Task: estimate the r²SCAN+rVV10 result for the (010) surface of AgCdAlTe3 [C2221].
Answer: surface energy 0.4 J/m^2

Task: estimate the r²SCAN result for the (101) surface of CoInSn [Pnma].
Answer: surface energy 0.7 J/m^2

Task: estimate the r²SCAN+rVV10 result for the (100) surface plane of tetragonal Hf3GeO8 [I-42m].
Answer: surface energy 1.9 J/m^2

Task: estimate the r²SCAN result for the (120) surface plane of tetragonal NdFe4B4 [P4_2/n].
Answer: surface energy 2.2 J/m^2

Task: estimate the r²SCAN result for the (201) surface of PrPd2Si [Pnma].
Answer: surface energy 1.2 J/m^2

Q: What does r²SCAN give for the (111) surface of Mn2Fe5Al [P4/mmm]?
A: The surface energy is 2.3 J/m^2.

Q: What does r²SCAN give for the (101) surface plane of tetragonal Fe5Sn7 [I4mm]?
A: The surface energy is 0.7 J/m^2.

Task: estimate the r²SCAN result for the (102) surface of Sr3CdS4 [Pmmm].
Answer: surface energy 0.4 J/m^2

Task: estimate the r²SCAN result for the (111) surface of HfPdAl [Amm2].
Answer: surface energy 1.9 J/m^2

Q: What does r²SCAN give for the (116) surface plane of tetragonal YFe2Si2 [I4/mmm]?
A: The surface energy is 1.8 J/m^2.

Q: What does r²SCAN+rVV10 give for the (121) surface of KCl5 [P-1]?
A: The surface energy is 0.1 J/m^2.

Q: What does r²SCAN give for the (211) surface plane of tetragonal Sc2CuSi2 [P4/mbm]?
A: The surface energy is 1.5 J/m^2.